{"compound": "orthorhombic AgGaS₂", "method": "DFT-r2SCAN", "ΔE(VB1–VB2) [eV]": 0.03}
{"compound": "MgCoRuSn", "space_group": "F-43m", "method": "DFT-r2SCAN", "ε′(633 nm)": -4.1, "imaginary permittivity ε″ at 633 nm": 17}
{"compound": "C₅H₆AgNO₃", "space_group": "P2₁/c", "method": "DFT-HSE06", "computed bandgap [eV]": 4.86}
{"compound": "BiZnInF₆", "space_group": "P312", "method": "r2SCAN shifted to the HSE06 gap with spin–orbit coupling", "lowest photon energy with direct absorption coefficient α_dir ≥ 1 μm⁻¹ [eV]": 3.70, "computed E_onset − E_g [eV]": 0.12, "lowest photon energy with direct absorption coefficient α_dir ≥ 10 μm⁻¹ [eV]": 3.87, "coefficient of direct absorption for 589 nm light [per μm]": 0.00, "photovoltaic efficiency limit of a 0.5 μm film from direct optical transitions [%]": 0.5}
{"compound": "RbSb₂O₄(PO₄)", "space_group": "C2/c", "method": "DFT-r2SCAN", "energy above the ground-state hull [meV atom⁻¹]": 0.0, "atomisation energy per atom [eV/atom]": 4.59, "ρ_calc [g/cm3]": 4.83, "formation enthalpy with spin-orbit coupling [eV/atom]": -1.924}
{"compound": "Li₄HoEr₃S₈", "space_group": "R3̄m", "method": "DFT-r2SCAN", "minimum erbium–sulfur bond distance d_min [angstrom]": 2.70, "minimum holmium–sulfur bond distance d_min [angstrom]": 2.71, "minimum lithium–sulfur bond distance d_min [angstrom]": 2.71}
{"compound": "C18H36N8O8S2", "space_group": "P-1", "method": "r2SCAN+rVV10", "zz component of the S electric-field-gradient tensor in its principal axis system [×10²¹ V/m²]": 21.3, "sulfur electric field gradient (EFG) asymmetry parameter": 0.58, "magnitude of e²qQ/h at the S site [MHz]": 35.8, "highest pure quadrupole resonance frequency of sulfur [MHz]": 18.9}
{"compound": "Ba₃ZnGe₂O₈", "space_group": "P3̄m1", "method": "DFT-r2SCAN", "zz component of the Zn electric-field-gradient tensor in its principal axis system [×10²¹ V/m²]": -1.10, "zinc electric field gradient (EFG) asymmetry parameter": 0.00, "magnitude of e²qQ/h at the Zn site [MHz]": 3.24, "highest pure quadrupole resonance frequency of zinc [MHz]": 0.971, "zz component of the Ge electric-field-gradient tensor in its principal axis system [×10²¹ V/m²]": -7.17, "germanium electric field gradient (EFG) asymmetry parameter": 0.00}
{"compound": "PdSnAs", "space_group": "P2₁/c", "method": "DFT-r2SCAN", "remark": "metallic, and in good metals electrons carry most of the heat", "bulk/shear modulus ratio": 2.48, "longitudinal sound velocity v_L [km/s]": 4.32, "v_t [km/s]": 2.21, "average sound velocity [km/s]": 2.48, "Debye temperature [K]": 270, "theoretical minimum κ_L [W/mK]": 0.65}
{"compound": "Ca₂Ag₃Zn₂", "space_group": "C2/m", "method": "DFT-r2SCAN", "zz component of the Ca electric-field-gradient tensor in its principal axis system [×10²¹ V/m²]": 0.98, "calcium electric field gradient (EFG) asymmetry parameter": 0.11, "magnitude of e²qQ/h at the Ca site [MHz]": 0.962, "highest pure quadrupole resonance frequency of calcium [MHz]": 0.206, "zz component of the Zn electric-field-gradient tensor in its principal axis system [×10²¹ V/m²]": 5.41, "zinc electric field gradient (EFG) asymmetry parameter": 0.08}
{"compound": "Na₃YSb₂Te₆", "space_group": "C2/m", "method": "r2SCAN+rVV10", "energy above the ground-state hull [meV atom⁻¹]": 3, "atomisation energy per atom [eV/atom]": 3.24, "ρ_calc [g/cm3]": 5.18, "formation enthalpy with spin-orbit coupling [eV/atom]": -0.867}
{"compound": "Li₅Ni₄MnO₁₀", "space_group": "P1̄", "method": "r2SCAN+U shifted to the HSE06 gap", "589 nm refractive index along an indicatrix axis inclined at 37° to b": 2.58, "589 nm refractive index along an indicatrix axis inclined at 8° to a": 2.96, "refractive index n for 589 nm light polarised at 17° to the c axis": 2.99}